Calculated properties

Crystal	Space group	System	Functional	Remark	Lowest principal value of the saddle's elastic dipole less the ground state's orientation average (positive if it expands the crystal) [eV]	Middle principal value of the saddle's elastic dipole less the ground state's orientation average (positive if it expands the crystal) [eV]	Highest principal value of the saddle's elastic dipole less the ground state's orientation average (positive if it expands the crystal) [eV]
CaF2	Fm-3m	Sn migration by the vacancy mechanism, path: the lowest for long-range travel, on Ca's site, paired with a vacancy of Ca, charge 0	PBEsol	a rival form or path lies close; not checked against measurements	1.3	9.9	16.3
anatase TiO2	-	Ag(i) migration, path: the lowest for long-range travel, charge +1	HSE06	not checked against measurements	-6.4	8.2	14.4
zinc blende GaP	#216	vacancy-mediated sulfur diffusion on the phosphorus sublattice, path: the lowest for long-range travel, charge -2	HSE06	a rival form or path lies close; not checked against measurements	-22.9	6.4	8.9
α-Ti	P63/mmc	Nb migration by the vacancy mechanism, path: the lowest for long-range travel within one plane, on Ti's site, paired with a vacancy of Ti	PBEsol	a rival form or path lies close; this method missed its lab check	-7.5	-2.0	5.9